{"compound": "orthorhombic Na3In2As3", "space_group": "Pmmn, orthorhombic", "method": "DFT (r2SCAN)", "formation energy [eV/atom]": -0.51}
{"compound": "Y4OsBr4", "space_group": "C2/c", "method": "DFT (r2SCAN)", "formation energy [eV/atom]": -1.48}
{"compound": "Nb2BeBP", "space_group": "P-6m2", "method": "DFT (r2SCAN)", "formation energy [eV/atom]": -0.87}
{"compound": "monoclinic Ce3Y2O9", "space_group": "C2, monoclinic", "system": "treated as non-magnetic", "method": "DFT (r2SCAN)", "formation energy [eV/atom]": -3.74}
{"compound": "Zn2InSbO6", "space_group": "R3", "method": "DFT (r2SCAN)", "formation energy [eV/atom]": -1.68}
{"compound": "tetragonal Nb2GaSb3", "space_group": "P-4m2, tetragonal", "method": "DFT (r2SCAN)", "formation energy [eV/atom]": -0.32}
{"compound": "orthorhombic CaMg2Pt", "space_group": "Pnma, orthorhombic", "method": "DFT-PBEsol", "formation energy [eV/atom]": -0.62}
{"compound": "trigonal SrBiTe2Br", "space_group": "P3m1, trigonal", "method": "HSE06+D3", "formation energy [eV/atom]": -1.18}
{"compound": "RbSbCl2F2", "space_group": "P21/m", "method": "DFT (r2SCAN)", "formation energy [eV/atom]": -2.10}
{"compound": "rhombohedral K2Al2Sb2O7", "space_group": "R-3m, rhombohedral", "method": "DFT (r2SCAN)", "formation energy [eV/atom]": -2.31}
{"compound": "monoclinic LiGaH4", "space_group": "P2/c, monoclinic", "method": "r2SCAN+rVV10", "formation energy [eV/atom]": -0.12}
{"compound": "monoclinic Ca4C3H4", "space_group": "C2/m, monoclinic", "method": "r2SCAN+rVV10", "formation energy [eV/atom]": -0.47}
{"compound": "SbP", "space_group": "Fm-3m", "method": "DFT (r2SCAN)", "formation energy [eV/atom]": 0.16}
{"compound": "orthorhombic SnSO4", "space_group": "Pnma, orthorhombic", "method": "r2SCAN+rVV10", "formation energy [eV/atom]": -1.52, "expt.": "formation enthalpy -887 kJ/mol (298.15 K)"}
{"compound": "LiAlSiS4", "space_group": "P222", "method": "DFT (r2SCAN)", "formation energy [eV/atom]": -1.14}
{"compound": "tetragonal BaCdTe2", "space_group": "I4/mcm, tetragonal", "method": "r2SCAN+rVV10", "formation energy [eV/atom]": -1.29}
{"compound": "trigonal LaAuSiH", "space_group": "P-3m1, trigonal", "method": "DFT (r2SCAN)", "formation energy [eV/atom]": -0.77}
{"compound": "rock-salt LuTe", "method": "DFT (r2SCAN)", "formation energy [eV/atom]": -1.23}
{"compound": "rhombohedral TlIn(BO3)2", "space_group": "R-3, rhombohedral", "method": "hybrid DFT (HSE06)", "formation energy [eV/atom]": -1.86}
{"compound": "tetragonal Pt4Se2SCl2", "space_group": "I-4m2, tetragonal", "method": "DFT (r2SCAN)", "formation energy [eV/atom]": -0.49}
{"compound": "rhombohedral Li2Tm3PS4", "space_group": "R-3m, rhombohedral", "method": "DFT (r2SCAN)", "formation energy [eV/atom]": -2.08}
{"compound": "B2 YbZn", "space_group": "Pm-3m", "method": "DFT (r2SCAN)", "formation energy [eV/atom]": -0.37}
{"compound": "orthorhombic AgTaO3", "space_group": "Pmmm, orthorhombic", "method": "DFT (r2SCAN)", "formation energy [eV/atom]": -2.13}
{"compound": "RbY2H6", "space_group": "I4/mmm", "method": "DFT (r2SCAN)", "formation energy [eV/atom]": -0.54}